Simulation summary

KV3Si6O17 (Cm)
functional: r2SCAN+U+rVV10
volume: 13.0 Å^3/atom

half-Heusler NiZrSi
functional: r2SCANh
calculated energy gap: 1.27 eV

bismuth gallium oxide BiGa3O6 (P63/mmc)
functional: r2SCAN+rVV10
calculated energy gap: 2.34 eV

Ir3BSb (P21/m)
functional: r2SCAN+rVV10
formation energy: -0.11 eV/atom

RuCrLaSrO6 (P2)
functional: a test of r2SCAN's magnetic order (no splitting calculated)
mean altermagnetic spin-splitting energy calculated with the HSE06 hybrid functional: 0.000 eV

Co-Rh-Be compound Co5Rh4Be3 (P4/mmm)
functional: DFT-r2SCAN
total magnetic moment per atom: 0.00 Bohr magnetons per atom

chromium niobium oxide Cr2NbO6 (P21)
functional: r2SCAN+U
remark: the magnetic order is undecided
largest atom-resolved magnetic moment: 2.16 μ_B
magnetic polarization J: 0.61 T
absolute value of the spin polarization at EF: 100 %
energy of the lowest non-ferromagnetic order relative to the ferromagnetic state: 1 meV per magnetic atom

Mn3Ti3GeSi2 (P-6)
functional: DFT-r2SCAN
formation energy: -0.65 eV/atom

hafnium telluride HfTe3 (P21/m)
functional: rev-vdW-DF2
formation energy: -0.62 eV/atom

MnV2S4 (C2/m)
functional: r2SCAN+rVV10
largest atom-resolved magnetic moment: 4.17 μ_B
magnetic polarization J: 0.10 T
energy of the lowest non-ferromagnetic order relative to the ferromagnetic state: -61.3 meV per magnetic atom

manganese technetium oxide MnTc3O8 (C2/m)
functional: DFT-r2SCAN
remark: the magnetic order is undecided
largest atom-resolved magnetic moment: 2.50 μ_B
magnetic polarization J: 0.05 T
absolute value of the spin polarization at EF: 14 %

Sn2BaAsN (C2/m)
functional: DFT-r2SCAN
volume: 28.3 Å^3/atom

V6ZnSn (Pm-3)
functional: DFT-r2SCAN
calculated energy gap: 0.00 eV

beta-SrBr2 (Fm-3m)
functional: SCAN
formation energy: -2.36 eV/atom
observed: SrBr2 (P4/n): formation enthalpy -171.7 kcal/mol (298 K)

(001)-oriented B3AsP2 surface (Imm2)
functional: r2SCAN+rVV10
remark: may be polar
surface energy per unit area: 2.18 J m-2

yttrium indium tungsten nitride YInW2N6 (P21/c)
functional: DFT-r2SCAN
calculated energy gap: 1.88 eV